Simulation summary

## AlSb (aluminum antimonide) (space group P4_2/mnm), -1.5% uniaxial strain along [110]
SCAN+rVV10 results
strain energy per atom: 1.148 meV per atom
applied uniaxial stress (σ > 0 for tension): -0.774 GPa

## ordered In0.5Ga0.5P0.75As0.25 (space group P-4m2)
HSE12s results
volume per atom: 23.5 A^3/atom

## CdSrO2 (space group P3_121)
MACE-MPA-0 (machine-learned potential) results
remark: without LO-TO splitting
maximum zone-center phonon frequency (no LO-TO splitting): 484 cm^-1

## NbAu2 (space group P6/mmm)
optB86b-vdW results
DOS near EF (about ±0.2 eV): 0.323 states/eV per atom
⟨vF⟩: 6.028 10⁵ m/s

## RuLaBa2O6 (space group P-1), +1% biaxial strain in the (100) plane
MACE-MPA-0+D3(BJ) (machine-learned potential) results
remark: not the ground state
minimum optical phonon frequency ω_min at the Γ point (imaginary modes negative): 48.75 cm^-1

## IrTiGeSi (space group P4mm)
SG4 results
ΔEf: -0.51 eV atom⁻¹

## CrTa3 (space group Immm)
RPA@r2SCAN results
ΔEf: 0.04 eV atom⁻¹

## AgAu (space group R-3m)
r2SCAN+D3(BJ)-ATM+SOC results
ΔEf: -0.06 eV atom⁻¹
expt.: Ag0.5Au0.5 (alloy, Fm-3m): formation enthalpy = -0.95 kcal/mol (solid solution)

## Li4Br2IClF4 (space group Amm2)
DFT-r2SCAN results
ΔEf: -1.97 eV atom⁻¹

## Al3CuBa (space group I4mm)
DFT-HSE06 results
remark: doubtful: it includes the strain energy of another functional's geometry
ΔEf: -0.24 eV atom⁻¹

## Sc2AsTe (space group P6_3/mmc), -1% biaxial strain in the (0001) plane
DFT-PBEsol results
volume per atom: 21.7 A^3/atom

## RuCo2Ga (space group Fm-3m)
DFT (LDA) results
ΔEf: 0.03 eV atom⁻¹

## CdNaP (space group P-6m2)
WC results
volume per atom: 24.0 A^3/atom

## ordered RbCl0.5Br0.5 (space group P4/mmm)
DFT-PBEsol results
minimum optical phonon frequency ω_min at the Γ point (imaginary modes negative): 35.19 cm^-1
ε∞ (isotropic average): 2.487
n∞ (orientational average): 1.577
birefringence n∥ − n⊥ relative to the optic axis: -0.002

## Pb3As4 (space group P-43m)
mBEEF results
DOS near EF (about ±0.2 eV): 0.090 states/eV per atom

## ordered Zr1.5Ti0.5PSe2 (space group Pm)
MACE-MPA-0 (machine-learned potential) results
remark: doubtful: it includes the strain energy of another functional's geometry
ΔEf: -1.31 eV atom⁻¹

## beta-tin (space group I4_1/amd)
optB88-vdW results
remark: without LO-TO splitting
maximum zone-center phonon frequency (no LO-TO splitting): 119 cm^-1
expt.: highest zone-centre phonon = 126.6 cm⁻¹ (β-Sn, Γ5 mode, zero-pressure value of fit to pressure data, Raman spectroscopy)

## ordered Sr0.5Ca1.5Cu (space group P4mm)
DFT-PBEsol results
volume per atom: 28.6 A^3/atom

## RuCr4 (space group I4/m), +2% biaxial strain in the (001) plane, other dimensions held
DFT-HSE06 results
minimum optical phonon frequency ω_min at the Γ point (imaginary modes negative): 161.8 cm^-1

## As2ZrO5 (space group Cmc2_1)
WC results
calculated lowest direct bandgap: 2.498 eV

## AlHg2CuSe4 (space group I-4)
DFT-PBEsol results
second-order elastic constant C44: 28.69 GPa
ν_VRH: 0.349
polycrystalline P-wave velocity: 3.604 km s⁻¹
speed of sound (shear waves, polycrystal): 1.737 km s⁻¹
Debye temperature from elastic constants: 199.5 K

## ordered Si0.4Ge0.6 (space group R-3m)
HISS results
calculated lowest direct bandgap: 1.629 eV

## Cu2O (cuprous oxide) (space group Pn-3m), +3% biaxial strain in the (110) plane
PBEsol+U results
strain energy per atom: 2.650 meV per atom
avg. in-plane stress (+ = tension): 1.296 GPa

## InNbO4 (space group Pnc2), +2.4% biaxial strain in the (001) plane, other dimensions held
r2SCAN+D3(BJ) results
minimum optical phonon frequency ω_min at the Γ point (imaginary modes negative): 120.0 cm^-1
ε∞ (isotropic average): 4.878
n∞ (orientational average): 2.208